Computed values

AlTa₇N₈ (space group Fm-3m) was studied in r2SCAN, with independent particles, where its film's extinction coefficient k at 193 nm equals 1.16, its film's refractive index n at 193 nm equals 2.30 and its thickness for an optical density of 3 at 193 nm equals 90 nm. Within r2SCAN, with independent particles, Bi₂Nb₈O₇ (space group I4/mmm) is found to have a film's extinction coefficient k at 193 nm of 1.81, a film's refractive index n at 193 nm of 1.54 and a thickness for an optical density of 3 at 193 nm of 60 nm.